Q: What does r²SCAN give for a Zn atom (bonded to 4 O; 3.32 Å from the defect) at an O vacancy holding one H (charge +1; as H on metal; the missing O was bonded to 1 In and 3 Zn; nearest metals Zn at 1.9 Å, Zn at 2.0 Å, In at 2.0 Å, Zn at 2.8 Å and Zn at 3.3 Å) in amorphous form of InGaZnO4 (remark: such values missed their lab check; a learned potential made the glass; includes a lasting rearrangement of the glass)?
A: The quadrupole coupling C_Q of ⁶⁷Zn is 29.3 MHz and the field-gradient asymmetry η is 0.87.

Task: estimate the r²SCAN result for a Zn atom (bonded to 4 O; 3.86 Å from the defect) at an O vacancy (charge +2; the missing O was bonded to 2 Ga and 1 Zn; nearest metals Zn at 2.7 Å, Ga at 2.7 Å, Ga at 3.1 Å, Zn at 3.7 Å and Ga at 3.8 Å) in amorphous GaZnO_x (Ga/Zn = 1/1) (remark: such values missed their lab check; a learned potential made the glass).
Answer: quadrupole coupling C_Q of ⁶⁷Zn 19.1 MHz and field-gradient asymmetry η 0.63

Task: estimate the HSE06 on r²SCAN geometries result for a Zn atom (bonded to 4 O; 2.98 Å from the defect) at interstitial H (charge -1; as a hydroxyl; nearest metals Zn at 2.0 Å, Zn at 2.2 Å, Zn at 2.6 Å, In at 2.6 Å and Zn at 2.7 Å) in amorphous InZnO_x (In/Zn = 1/3) (remark: such values missed their lab check; a learned potential made the glass; it may ionize in a larger cell; metals trap two of the electrons, and in HSE06 such forms are almost never as stable as charge +1).
Answer: quadrupole coupling C_Q of ⁶⁷Zn 33.2 MHz

Q: What does r²SCAN give for a Zn atom (bonded to 4 O; to 5 O without the defect; 3.16 Å from the defect) at an O vacancy holding one H (charge +1; as H on metal; the missing O was bonded to 1 In and 2 Ga; nearest metals Ga at 1.9 Å, In at 2.0 Å, Ga at 2.9 Å, In at 3.1 Å and Zn at 3.3 Å) in amorphous In-Ga-Zn oxide (In:Ga:Zn = 1:2:1) (remark: such values missed their lab check; a learned potential made the glass; includes a lasting rearrangement of the glass)?
A: The quadrupole coupling C_Q of ⁶⁷Zn is 35.0 MHz and the field-gradient asymmetry η is 0.83.